Calculated properties

Q: What does MACE-MPA-0 (machine-learned potential) give for a (110)-oriented surface of Sc5IrZn4 [P4/mmm, no. 123] (9.3 Å film)?
A: The E_surf is 1.27 J m-2.

Q: What does r2SCAN give for a (100)-oriented surface of Nb2IrSi2 [P4/mbm, no. 127] (6.1 Å film)?
A: The E_surf is 2.39 J m-2.

Task: estimate the OFR2 result for a (100)-oriented surface of IrCo4Al5 [Cmmm, no. 65] (8.1 Å film) (remark: doubtful: it includes the strain energy of another functional's geometry).
Answer: E_surf 2.28 J m-2

Q: What does MACE-MPA-0 (machine-learned potential) give for a (010)-oriented surface of Y4ZnGa3 [Imm2, no. 44] (10.7 Å film)?
A: The E_surf is 1.21 J m-2.

Q: What does HSE06 give for a (100)-oriented surface of Cs2TiClBr5 [I4mm, no. 107] (3.7 Å film)?
A: The E_surf is 0.10 J m-2.

Q: What does MS1 give for the (001) surface of TaAs2 [I4/mmm] (8.5 Å film) (remark: doubtful: it includes the strain energy of another functional's geometry)?
A: The E_surf is 0.65 J m-2.

Q: What does vdW-DF2 give for the (001) surface of Sc6Ru5Ag [Immm] (6.7 Å film) (remark: doubtful: it includes the strain energy of another functional's geometry)?
A: The E_surf is 1.65 J m-2.

Q: What does PET-OMAD-S (machine-learned potential) give for a (100)-oriented surface of LaAu2ZnAl [I-4m2, no. 119] (6.3 Å film)?
A: The E_surf is 1.10 J m-2.

Task: estimate the HSE06 result for the (001) surface of Al2GeO5 [Cmcm] (14.2 Å film).
Answer: E_surf 1.57 J m-2

Task: estimate the BEEF-vdW result for a (110)-oriented surface of TaRh2Al [P4/mmm, no. 123] (8.1 Å film) (remark: doubtful: it includes the strain energy of another functional's geometry).
Answer: E_surf 2.39 J m-2

Task: estimate the SOGGA result for the (100) surface of TiSiSb [P4/nmm] (7.2 Å film) (remark: doubtful: it includes the strain energy of another functional's geometry).
Answer: E_surf 1.74 J m-2

Task: estimate the PBEsol result for a (11-20)-oriented surface of BaCuZn2 [R3m, no. 160] (4.3 Å film).
Answer: E_surf 0.82 J m-2

Q: What does r2SCAN give for the (110) surface of Co2ZnSi [Fm-3m] (7.9 Å film)?
A: The E_surf is 1.87 J m-2.

Task: estimate the r2SCAN result for a (111)-oriented surface of Ba6Sr2Pd [Fm-3m, no. 225] (14.4 Å film).
Answer: E_surf 0.28 J m-2

Q: What does r2SCAN give for a (001)-oriented surface of Sc3SeS2 [Immm, no. 71] (16.7 Å film)?
A: The E_surf is 1.29 J m-2.

Task: estimate the r2SCAN+D3(BJ)-ATM+SOC result for a (100)-oriented surface of Sc5AsSe5 [C2/m, no. 12] (17.1 Å film) (remark: doubtful: it includes the strain energy of another functional's geometry).
Answer: E_surf 1.47 J m-2